{"compound": "ScAl2Ga3As6", "space_group": "P31m", "method": "PBEsol", "bulk modulus B_0 [GPa]": 67}
{"compound": "ferroelectric orthorhombic ZrO2(100) surface", "system": "thickness t = 5.3 Å", "experiment": "bulk ZrO2 (phase not stated): band gap = 5.8 eV", "method": "HSE06@PBE", "computed band gap E_g [eV]": 5.64}
{"compound": "chalcopyrite CuInS2", "space_group": "I-42d", "system": "Te_S defect, 1 of 16 replaced", "method": "SevenNet-l3i5 (machine-learned potential)", "ΔE_sub [eV]": 0.68}
{"compound": "HfZrTi2N4", "space_group": "I-4m2", "system": "neutral V_Ti defect (site 2 of 2), 32-atom supercell", "method": "PBE", "density of states N(E) averaged over approximately E_F ± 0.4 eV [states/eV per atom]": 0.365}
{"compound": "NaCrSSe", "space_group": "R3m", "system": "neutral Na vacancy, 28-atom cell", "method": "PBEsol", "total spin moment m_s of the cell [μB]": 20, "largest local spin magnetic moment μ_spin [μB]": 3.302}
{"compound": "MgGeAs2(010) surface", "space_group": "Pna2_1", "system": "thickness t = 8.4 Å", "method": "PBEsol", "surface formation energy [J/m^2]": 0.53}
{"compound": "zinc blende GaP", "experiment": "band gap = 2.26 eV (cubic, 300 K)", "method": "HSE06@PBE", "computed band gap E_g [eV]": 2.30}
{"compound": "TaNb2C3", "space_group": "P-3m1", "system": "Mo_Nb defect, 1 of 8 replaced", "method": "PBEsol", "ΔE_sub [eV]": 1.45}
{"compound": "Na2MgSiO4", "space_group": "Pc", "system": "neutral V_O defect (site 2 of 4), 32-atom supercell", "method": "PBE", "greatest distance moved by any host atom [Å]": 0.139}
{"compound": "BiSb3Te6", "space_group": "Cm", "system": "isolated sheet, layer number N = 1", "method": "MACE-MPA-0+D3(BJ) (machine-learned potential)", "formation energy [eV per atom]": -0.07}
{"compound": "CdI2-type HfS2", "method": "LDA", "electron band mass [m₀]": 0.53}
{"compound": "Co2NiPtSi8", "space_group": "P2/m", "method": "PBEsol", "remark": "doubtful: it includes the strain energy of another functional's geometry", "formation energy [eV per atom]": -0.53}
{"compound": "quartz (SiO2)", "space_group": "P3_221", "system": "(0001)-oriented surface, thickness t = 9.1 Å", "experiment": "SiO2 (amorphous): electron affinity = 0.9 eV (300 K, approximate)", "method": "PBE", "electron affinity [eV]": 4.56}
{"compound": "zinc blende BN(110) surface", "system": "thickness t = 10.2 Å", "method": "non-SCC DFTB+LJ (tight binding)", "surface formation energy [J/m^2]": 1.73}
{"compound": "NiCoB2(001) surface", "space_group": "P2_1/m", "system": "thickness t = 16.0 Å", "method": "PET-OMat-S (machine-learned potential)", "surface formation energy [J/m^2]": 2.09}
{"compound": "β-Si3N4(0001) surface", "space_group": "P6_3/m", "system": "thickness t = 5.9 Å", "method": "LDA", "ionization potential (IP) [eV]": 6.44}
{"compound": "Pt2GeSi", "system": "(001) film, about 7 Å thick (on the ordered crystal's own axes), with Pb for the outermost Ge", "method": "r2SCAN+rVV10", "density of states N(E) averaged over approximately E_F ± 0.2 eV [states/eV per atom]": 0.359}
{"compound": "Ba4Al2TaNbO12", "space_group": "I4/mmm", "method": "MACE-MPA-0 (machine-learned potential)", "formation energy [eV per atom]": -3.02}
{"compound": "LiMg3", "space_group": "Fm-3m", "method": "PBEsol", "crystallographic density D_x [g/cm3]": 1.560, "lattice constant a [Å]": 6.980, "average distance from Mg to its 8 nearest neighbors [Å]": 3.023}
{"compound": "Ti2SiGe", "space_group": "P-6m2", "system": "(010) surface, 5.2 Å film", "method": "PBEsol", "surface formation energy [J/m^2]": 1.82}
{"compound": "TaWMo", "space_group": "Fmm2", "system": "(010) surface, 4.5 Å film", "method": "PBE", "workfunction [eV]": 4.62}
{"compound": "Ti2Ta3Nb2C7", "space_group": "R3m", "method": "MACE-MPA-0 (machine-learned potential)", "formation energy [eV per atom]": -0.71}
{"compound": "MnFe3", "space_group": "R-3m", "method": "PET-OMat-S (machine-learned potential)", "elastic constant C44 [GPa]": 69.60, "Poisson's ratio from the Hill-averaged bulk and shear moduli": -0.218, "speed of sound (longitudinal, polycrystalline) [km/s]": 3.819, "transverse elastic wave velocity in the polycrystal [km/s]": 2.933, "θ_D^el [K]": 424.1}
{"compound": "VNbC2", "space_group": "C2/m", "method": "PBE", "formation energy [eV per atom]": -0.50}